{"compound": "AgRhPt2Al4", "space_group": "P4mm", "method": "PET-OMat-S (machine-learned potential)", "lowest optical phonon at the zone centre (negative if imaginary) [cm⁻¹]": 50.86}
{"compound": "Zn₂TiPbO₆", "space_group": "R3", "method": "SevenNet-l3i5+D3(BJ) (machine-learned potential)", "lowest optical phonon at the zone centre (negative if imaginary) [cm⁻¹]": 97.32}
{"compound": "B11 TiCu", "system": "biaxial ε_∥ = -1.5%, (110) plane", "method": "EAM (force field)", "lowest optical phonon at the zone centre (negative if imaginary) [cm⁻¹]": 162.9}
{"compound": "Hf₄PdPt₃Ge₄", "space_group": "P-43m", "system": "cell parameters taken from Ti₄PdPt₃Ge₄", "method": "PBEsol", "lowest optical phonon at the zone centre (negative if imaginary) [cm⁻¹]": 103.8}
{"compound": "Mg₂SnHg₃Se₃Te₃", "space_group": "Cm", "method": "HSE06", "lowest optical phonon at the zone centre (negative if imaginary) [cm⁻¹]": 29.13}
{"compound": "Sc₂PBi", "space_group": "P6₃/mmc", "system": "+1.5% biaxial strain parallel to (11-20), zero out-of-plane strain", "method": "r2SCAN", "lowest optical phonon at the zone centre (negative if imaginary) [cm⁻¹]": 54.97}
{"compound": "InGaTe", "space_group": "P3m1", "system": "+2% uniaxial strain along [0001], other dimensions held", "method": "PET-OMAD-S (machine-learned potential)", "lowest optical phonon at the zone centre (negative if imaginary) [cm⁻¹]": 68.04}
{"compound": "HfTi₂Fe₃Al₆", "space_group": "Imm2", "method": "PBEsol", "lowest optical phonon at the zone centre (negative if imaginary) [cm⁻¹]": 95.29}